Computed values

[HSE06, as a correction to r2SCAN+rVV10] K2PbCr2O8 [R-3m, No. 166], (11-20)-oriented surface, against: GaAs (remark: the crystal distorts in a learned potential): ionization energy I from DFT-HSE06 = 8.00 eV, EA (HSE06) = 4.36 eV
[HSE06, as a correction to r2SCAN+rVV10] ZnGaAsS [Pmm2, No. 25], (100)-oriented surface (remark: from the mean of two faces 0.7 eV apart): ionization energy I from DFT-HSE06 = 5.35 eV, HSE06 electron affinity of the most stable surface = 4.15 eV
[HSE06, as a correction to r2SCAN+rVV10] PbSn4Te5 [I4/mmm, No. 139], (110)-oriented surface (remark: about 0.7 eV more on a face of like energy): ionization energy I from DFT-HSE06 = 4.03 eV, HSE06 electron affinity of the most stable surface = 3.68 eV
[HSE06, as a correction to r2SCAN] fergusonite YTaO4 [C2/c, No. 15], (010)-oriented surface, atoms: as cut, against: SiC: ionization energy I from DFT-HSE06 = 8.50 eV, EA (HSE06) = 2.79 eV
[HSE06, as a correction to r2SCAN+U+rVV10] BiNiO(AsO4) [P-1, No. 2], (1-11)-oriented surface: ionization energy I from DFT-HSE06 = 7.63 eV, EA (HSE06) = 3.27 eV
[HSE06, as a correction to r2SCAN+rVV10] CuAu-ordered Ga2SbAs [P-4m2], (100) surface (remark: about 0.5 eV less on a face of like energy): ionization energy I from DFT-HSE06 = 4.88 eV, HSE06 electron affinity of the most stable surface = 4.10 eV
[HSE06, as a correction to r2SCAN+rVV10] LiMgInO3 [Imm2, No. 44], (010)-oriented surface: ionization energy I from DFT-HSE06 = 6.24 eV, EA (HSE06) = 1.97 eV
[HSE06, as a correction to r2SCAN+rVV10] chalcopyrite MgGeAs2, (110)-oriented surface: ionization energy I from DFT-HSE06 = 5.35 eV, HSE06 electron affinity of the most stable surface = 3.57 eV
[HSE06, as a correction to r2SCAN+rVV10] Tl2SnCl6 [Fm-3m, No. 225], (111)-oriented surface: ionization energy I from DFT-HSE06 = 8.24 eV, HSE06 electron affinity of the most stable surface = 4.36 eV
[HSE06, as a correction to r2SCAN+rVV10] Ag2ZnSiTe4 [I-42m, No. 121], (001)-oriented surface: ionization energy I from DFT-HSE06 = 4.69 eV, EA (HSE06) = 3.59 eV
[HSE06, as a correction to r2SCAN+rVV10] TlAsO3 [R-3, No. 148], (0001)-oriented surface: ionization energy I from DFT-HSE06 = 5.45 eV, EA (HSE06) = 2.02 eV
[HSE06, as a correction to r2SCAN+rVV10] monoclinic HfMo2O8 [C2/c, No. 15], (110)-oriented surface: ionization energy I from DFT-HSE06 = 10.71 eV, EA (HSE06) = 6.34 eV
[HSE06, as a correction to r2SCAN+rVV10] Ga4SnO8 [C2/m, No. 12], (010)-oriented surface: ionization energy I from DFT-HSE06 = 8.00 eV, EA (HSE06) = 3.90 eV
[HSE06, as a correction to r2SCAN+rVV10] Pb7SnTe8 [Fm-3m, No. 225], (100)-oriented surface: ionization energy I from DFT-HSE06 = 4.30 eV, HSE06 electron affinity of the most stable surface = 3.57 eV
[HSE06, as a correction to r2SCAN+rVV10] Li2SnSiS4 [I-42m, No. 121], (110)-oriented surface (remark: a learned potential puts a cut that couldn't be used 0.06 J/m² lower; the crystal distorts in a learned potential): ionization energy I from DFT-HSE06 = 5.67 eV, HSE06 electron affinity of the most stable surface = 3.14 eV
[HSE06, as a correction to r2SCAN+rVV10] β-Ga2Se3 [Cc, No. 9], (010)-oriented surface, atoms: as cut: ionization energy I from DFT-HSE06 = 5.69 eV, EA (HSE06) = 3.75 eV
[HSE06, as a correction to r2SCAN+rVV10] MgCdTe2 [P-4m2, No. 115], (100)-oriented surface: ionization energy I from DFT-HSE06 = 6.07 eV, EA (HSE06) = 3.71 eV
[HSE06, as a correction to r2SCAN+rVV10] Li2HfO3 [C2/c, No. 15], (110)-oriented surface (remark: from the mean of two faces 1.1 eV apart): ionization energy I from DFT-HSE06 = 6.82 eV, HSE06 electron affinity of the most stable surface = 0.83 eV
[HSE06, as a correction to r2SCAN+rVV10] CaY2O4 [Fd-3m, No. 227], (100)-oriented surface: ionization energy I from DFT-HSE06 = 5.95 eV, HSE06 electron affinity of the most stable surface = 0.11 eV
[HSE06, as a correction to r2SCAN+rVV10] Ge4(CO3)Cl6·H2O [P21/m, No. 11], (001)-oriented surface: ionization energy I from DFT-HSE06 = 7.09 eV
[HSE06, as a correction to r2SCAN+rVV10] SrSb2F12 [P-4m2], (001) surface: ionization energy I from DFT-HSE06 = 12.17 eV, HSE06 electron affinity of the most stable surface = 4.50 eV
[HSE06, as a correction to r2SCAN+rVV10] CoSnF6 [R-3, No. 148], (01-12)-oriented surface: ionization energy I from DFT-HSE06 = 9.00 eV, HSE06 electron affinity of the most stable surface = 4.92 eV
[HSE06, as a correction to r2SCAN+rVV10] Cd4TeSe2S [I-42m, No. 121], (110)-oriented surface: ionization energy I from DFT-HSE06 = 6.15 eV, EA (HSE06) = 4.59 eV
[HSE06, as a correction to r2SCAN+rVV10] Li2NiOF2 [I4/mmm], (001) surface: ionization energy I from DFT-HSE06 = 5.24 eV, HSE06 electron affinity of the most stable surface = 0.57 eV